* Zn$_3$Se$_2$Te (P3m1): MS-B86bl conduction-band effective mass 0.10 m_e
* RhAsS (P2$_1$3): HSE06 calculated minimum direct band gap 2.297 eV
* Sr2Ca2Bi2S (I4/mmm), -3% uniaxial strain along [001]: HSE06 mean atomic volume 33 Å3/atom
* CdBeSe$_2$ (cadmium beryllium selenide) (I$\bar{4}$2d): PBEsol static refractive index n(0) averaged over directions 2.641
* Ni2AuGa (Fm-3m): r²SCAN average DOS within approximately ±0.2 eV of the Fermi level 0.558 states/eV per atom, average electron speed at the Fermi level 5.661 10⁵ m/s
* Pd7Li (Fm-3m): MACE-MPA-0 (machine-learned potential) mean atomic volume 15 Å3/atom
* SnHfSSe$_3$ (Cm): optB86b-vdW hole effective mass (harmonic mean over directions) 0.548 m_e
* TiTaCuC (titanium tantalum copper carbide) (R3m), in the TiTaAuC lattice: PBEsol calculated band-gap energy 0.0 eV
* Hg$_3$NCl$_3$ (Pm): HISS+SOC calculated band-gap energy 2.3 eV
* Sc$_2$NbVO$_7$ (scandium niobium vanadium oxide) (Cm): PBEsol (remark: doubtful: the cell and its end members may not have kept one structure) mixing energy relative to Sc$_2$V$_2$O$_7$ and Sc$_2$Nb$_2$O$_7$ in the C2/m structure -16.14 meV/atom
* SrAgCuSi$_2$ (strontium silver copper silicide) (I$\bar{4}$m2): r²SCAN e-ph resistivity at room temperature (I ∥ ab) 13.83 μΩ cm, phonon-limited resistivity along the c axis at room temperature 9.146 μΩ cm, electron-phonon mass enhancement parameter λ 0.322, electronic mean free path at room temperature 12.03 nm
* Ca$_3$MoO$_6$ (calcium molybdenum oxide) (R$\bar{3}$): PBEsol conduction-band effective mass 1.67 m_e
* ZnCd4S2Te3 (R3m): SCAN+rVV10 (remark: doubtful: it includes the strain energy of another functional's geometry) formation energy -0.5 eV per atom
* copper indium telluride (Pmn2$_1$): PET-MAD-S 1.6 (machine-learned potential) Debye temperature derived from elastic moduli 181.0 K [expt.: CuInTe2 (chalcopyrite, I-42d): Debye temperature = 195 K (calorimetric, 0 K value, low-temperature specific heat)]
* VZn2 (P6/mmm): LDA (remark: not the ground state; doubtful) formation energy 0.1 eV per atom
* MgIn2SnAs4 (I-42m), at 1 GPa: MACE-MPA-0+D3(BJ) (machine-learned potential) lowest q = 0 optical phonon frequency ν$_{opt}$ (minus sign if imaginary) 45.41 cm^-1
* Cs$_2$FeF$_5$ (cesium iron fluoride) (P4/mmm): PBEsol bulk modulus 24 GPa
* Sb$_4$SSe$_3$Te$_2$ (R3m): r2SCAN+D3(BJ) formation energy -0.2 eV per atom
* TiCrC (titanium chromium carbide) (P4/nmm): PBEsol mean atomic volume 11 Å3/atom
* Hg$_2$Br$_3$I (Cm), at 0.5 GPa: HSE06+D3 lowest q = 0 optical phonon frequency ν$_{opt}$ (minus sign if imaginary) 12.18 cm^-1
* K6B2Sb3As (P1): r²SCAN density 2.710 g/cm^3, average nearest-neighbor distance 2.620 Å, lattice constant a 6.915 Å, lattice constant b 6.951 Å, unit cell dimension c 9.624 Å, average distance between each Sb atom and its closest neighbour 2.083 Å
* Ca$_2$Li$_2$BrCl$_5$ (P1): PBEsol ε$_∞$ (isotropic average) 3.042, static refractive index n(0) averaged over directions 1.744
* monoclinic gallium telluride: HSE06+D3(BJ) lowest q = 0 optical phonon frequency ν$_{opt}$ (minus sign if imaginary) 41.64 cm^-1
* MgPtAs (magnesium platinum arsenide) (F$\bar{4}$3m): PET-OMat-S (machine-learned potential) mean atomic volume 19 Å3/atom